First-principles data

PBEsol run on ZnWO4 in #13 finished: min. internuclear distance = 1.805 Å
PBE+D3 run on h-GaTe finished: near-Fermi-level density of states (DOS, window half-width ≈ 0.2 eV) = 0.016 states/eV per atom
r²SCAN run on LaIrGe3 in #107 finished: near-Fermi-level density of states (DOS, window half-width ≈ 0.4 eV) = 0.299 states/eV per atom
PBEsol run on ZrTiSi4 in F222, neutral Ti-on-Zr antisite, 36-atom cell finished: average outward movement of the atoms coordinating the defect site = -0.058 Å, largest displacement magnitude among host-lattice atoms = 0.071 Å
PBEsol run on PtPdGeSi in #31, (100)-oriented surface, slab thickness = 5.4 Å finished: γ_surf = 1.50 J m⁻²
MACE-MPA-0+D3(BJ) (machine-learned potential) run on InGaN2 in P3m1, P substituting for N (site 2 of 6), 1 in 18 finished: substitutional energy = 1.63 eV
TPSS run on Au finished: near-Fermi-level density of states (DOS, window half-width ≈ 0.4 eV) = 0.302 states/eV per atom
LAK run on InGaAs2 in #31, (100)-oriented surface, slab thickness = 6.2 Å finished: IP = 5.22 eV
r²SCAN run on L12 Ni3Pd finished: near-Fermi-level density of states (DOS, window half-width ≈ 0.2 eV) = 1.315 states/eV per atom, Fermi-surface average of vF = 2.843 10⁵ m/s, spin polarisation of the electronic states near the Fermi level = -77.39 %, largest atomic spin magnetic moment = 0.863 Bohr magnetons
r²SCAN run on monoclinic NiP2 in #15, (001)-oriented surface, slab thickness = 9.7 Å finished: work function = 5.13 eV
PBEsol run on Nb2C in #164, (11-20)-oriented surface, slab thickness = 7.8 Å finished: near-Fermi-level density of states (DOS, window half-width ≈ 0.2 eV) = 0.638 states/eV per atom
r²SCAN run on GeSiO4 in #65, (010)-oriented surface, slab thickness = 9.2 Å finished: γ_surf = 1.39 J m⁻²
PBE run on LiPd2Sn in Fm-3m, neutral Pd vacancy, 32-atom cell, from the pure elements finished: defect formation enthalpy ΔHf = 0.89 eV
r²SCAN run on WMoN in I-4m2 finished: average volume per atom = 12.1 A^3/atom
SCAN run on Hg2Zn3S4Se in #44, (010)-oriented surface, slab thickness = 5.9 Å (remark: doubtful: it includes the strain energy of another functional's geometry) finished: γ_surf = 0.43 J m⁻²
PBE run on SiC in #156, point defect N_C (site 4 of 5), 20% N doping finished: calculated largest energy gap near the Fermi level = 1.182 eV, calculated energy gap between occupied and unoccupied states = 0.000 eV; vs expt.: undoped SiC (phase not stated): band gap = 3.0 eV (indirect, at low temperature)